compound & space group & method & result \\
\hline
MgSi & P2$_1$/m, monoclinic & DFT-LDA & mass density 2.39 g/cc; signed distance to the hull of all other phases (positive above) 63 meV/atom; total DOS at the Fermi energy 0.27 per eV per atom \\
RbNdTe4 & P4/nbm & HSE06+D3 & mass density 5.99 g/cc; signed distance to the hull of all other phases (positive above) 0 meV/atom \\